Computed values

Calculations on ScFeAl2O6 (No. 164) with PBE (remark: not the ground state; doubtful: the gap is so narrow that the bands may be inverted) yield a directionally averaged hole effective mass (harmonic mean) of 2.608 m0. Calculations on HfZr3S8 (No. 6) with MACE-MPA-0 (machine-learned potential) (remark: without LO-TO splitting) yield a top zone-centre optical mode of 329 cm^-1.